DFT results

r2SCAN run on GaSb in F-43m, intrinsic stacking fault on (111), under 2% tensile biaxial strain in the plane (remark: not checked against measurements) finished: fault energy per unit area = 61.1 mJ/m²
r2SCAN run on AlAs in #216, coherent twin boundary with (111) as the twin plane, rotational twin, free-electron concentration 10×10²⁰ cm⁻³ (remark: not checked against measurements) finished: fault energy per unit area = 30.1 mJ/m²
LDA on r2SCAN geometries run on SiC in #186, (5,2) stacking fault on (0001), polytype 4H (Ramsdell), Zhdanov stacking sequence running towards the Si face (remark: not checked against measurements) finished: fault energy per unit area = 13.0 mJ/m²
RPBE on r2SCAN geometries run on deformation stacking fault I2 on the (0001) basal plane of a random hexagonal close-packed Ru0.667Ir0.333 alloy, no solute redistribution (remark: the same calculation in r2SCAN missed its lab check) finished: stacking-fault energy γSF = 370 mJ/m²
LDA on r2SCAN geometries run on InAs in #216, coherent twin boundary with (111) as the twin plane, rotational twin, free-electron concentration 10×10²⁰ cm⁻³ (remark: not checked against measurements) finished: fault energy per unit area = 25.1 mJ/m²
HSE06 on r2SCAN geometries run on GaAs in #216, ISF lying in the (111) plane, normal strain of +3% across the plane (positive = tensile), σ⊥ held at the resulting value and its work included (remark: not checked against measurements) finished: fault energy per unit area = 35.0 mJ/m²
PBEsol on r2SCAN geometries run on the I2 stacking fault on (0001) in a random wurtzite Ga0.917In0.083N alloy, without segregation (remark: the same calculation in r2SCAN missed its lab check) finished: stacking-fault energy γSF = 43.0 mJ/m²
LDA on r2SCAN geometries run on BAs in F-43m, intrinsic stacking fault on (111), under 2% tensile biaxial strain in the plane (remark: not checked against measurements) finished: fault energy per unit area = 76.0 mJ/m²
PBEsol on r2SCAN geometries run on deformation stacking fault I2 on the (0001) basal plane of a random hexagonal close-packed Ru0.667Rh0.333 alloy, no solute redistribution (remark: the same calculation in r2SCAN missed its lab check) finished: stacking-fault energy γSF = 381 mJ/m²
PBEsol on r2SCAN geometries run on I2 stacking fault on (0001) in a random wurtzite Ga0.75In0.25N alloy, no solute redistribution (remark: the same calculation in r2SCAN missed its lab check) finished: stacking-fault energy γSF = 48.0 mJ/m²
LDA on r2SCAN geometries run on ZnS in #216, antiphase boundary with (110) as its boundary plane, laterally shifted from the ideal geometry, under 2% biaxial tension in the fault plane (remark: not checked against measurements) finished: fault energy per unit area = 2273 mJ/m²
LDA on r2SCAN geometries run on BeO in #186, (10-10) inversion domain boundary with the IDB* structure (remark: not checked against measurements) finished: fault energy per unit area = 250 mJ/m²
LDA on r2SCAN geometries run on ZnSe in F-43m, inclusion of four hexagonally stacked layers on (111), both faces together (remark: not checked against measurements) finished: fault energy per unit area = 46.7 mJ/m²
PBEsol on r2SCAN geometries run on ISF on (111) in a chemically disordered fcc Cu0.75Ni0.25 alloy, no solute redistribution (remark: the same calculation in r2SCAN missed its lab check) finished: stacking-fault energy γSF = 73.7 mJ/m²
r2SCAN run on ZnTe in #216, ISF lying in the (111) plane, free-hole density of 10×10²⁰ /cm³ (remark: not checked against measurements) finished: fault energy per unit area = 22.8 mJ/m²
r2SCAN run on GaP in #216, ISF lying in the (111) plane, n = 10×10²⁰ cm⁻³ (remark: not checked against measurements) finished: fault energy per unit area = 32.8 mJ/m²